compound  symmetry  case  functional  result
SnGeSSe  Pm  +2.25% shear strain between [100] and [001]  DFT-HSE06  calculated E_g (direct) 0.989 eV; orientationally averaged effective hole mass (harmonic average) 0.719 m0
hexagonal CoMoAs2  P63/mmc, no. 194  -  DFT (LDA)  density of states within about 0.2 eV of the Fermi energy 0.509 states/eV per atom
triclinic RbB3S5  P1, no. 1  -  DFT-HSE06  crystal density 2.277 g/cm^3; average distance from each atom to its closest neighbor 1.992 Å; a-axis length 5.477 Å; b 6.064 Å; cell length c 6.724 Å; avg. NN distance at the Rb site (16 neighbors) 3.799 Å
Nb4C5  I4/m  -  DFT-r2SCAN  formation enthalpy -0.18 eV per atom
V2AlC MAX phase  P63/mmc, no. 194  -  DFT-PBEsol  density of states within about 0.2 eV of the Fermi energy 0.557 states/eV per atom
Sc2Bi2TeSe  P4mm  +2% biaxial strain in the (100) plane  DFT-r2SCAN  cell length c 8.906 Å; crystal density 7.395 g/cm^3; average distance from each atom to its closest neighbor 2.917 Å; distance from tellurium to the closest atom in its first coordination shell 2.901 Å; maximum distance from Te to its first-shell neighbors 3.073 Å; out-of-plane strain normal to (100) -2.071 %
ZrNi7  P-6m2  -  GAM  magnetic moment 0.24 μ_B/atom
tetragonal CaNiO  P42/mmc, no. 131  -  DFT-PBEsol  bulk modulus B_0 107 GPa
tetragonal Ni6PdCo  P4/mmm, no. 123  -  MACE-MPA-0 (machine-learned potential)  atomic volume 11.6 Å3/atom
cubic Hf4BO3  Pm-3m, no. 221  fixed Hf4BN3 cell  DFT-PBEsol  bulk modulus B_0 219 GPa
monoclinic Mg2Ni10As3P  C2, no. 5  (010)-plane biaxial strain: +1.5%  CHGNet 0.3.0 (machine-learned potential)  energy difference ΔE with respect to the unstrained lattice 1.986 meV per atom; ⟨σ_∥⟩ (tension positive) 1.635 GPa
hexagonal BaIrO3  P63/mmc, no. 194  -  DFT-HSE06  density of states within about 0.2 eV of the Fermi energy 0.362 states/eV per atom
SrSc2HfO6  P4/mmm  -  MACE-MPA-0+D3(BJ) (machine-learned potential)  formation enthalpy -3.08 eV per atom
tetragonal Sc5Co4Pb  P4/mmm, no. 123  -  mBEEF  density of states within about 0.2 eV of the Fermi energy 0.411 states/eV per atom; near-E_F spin polarization 22.12 %; max. atomic spin moment m_s 1.099 μ_B
trigonal Mn2Rh3Sb  P-3m1, no. 164  -  PET-OMat-S (machine-learned potential)  second-order elastic constant C44 37.86 GPa; Poisson's ratio from the Hill-averaged bulk and shear moduli 0.386; isotropic aggregate V_P 4.755 km/s; v_t (polycrystal) 2.047 km/s; elastic Debye temperature θ_D 278.1 K
rhombohedral Sn7Si2C  R3m, no. 160  -  MS2  density of states within about 0.2 eV of the Fermi energy 0.238 states/eV per atom